Computed values

Crystal & Symmetry & Method & Result \\
\hline
Ca7ZnV8O16 & C2/m, #12 & r2SCAN meta-GGA & volume 11.3 Å³/atom \\
Ca2In & Pnma, #62 & r²SCAN+rVV10 & density 3.41 g/cm³; energy above competing phases 0 meV/atom; cohesive energy 2.82 eV/atom; states at Fermi level 0.65 per eV per atom \\